hafnium titanium selenide (HfTi2Se6) in C2/m by r2SCAN+D3(BJ) → density of states within about 0.2 eV of the Fermi level 0.126 states/eV per atom
tin molybdenum selenide (SnMoSe4) in Cm, at p = 8 GPa by HSE06 → density of states within about 0.2 eV of the Fermi level 0.238 states/eV per atom
Ag2CuIn2 intermetallic in C2/m, +3% equibiaxial strain in (010), other strain components zero by LDA → density of states within about 0.2 eV of the Fermi level 0.302 states/eV per atom, energy relative to the unstrained cell 20.37 meV/atom, mean in-plane stress, positive in tension 5.501 GPa
Au7Co intermetallic in Fm-3m by HLE17 (remark: not the ground state) → density of states within about 0.2 eV of the Fermi level 1.214 states/eV per atom, spin polarisation near the Fermi level -78.99 %, largest spin moment on one atom 1.871 μB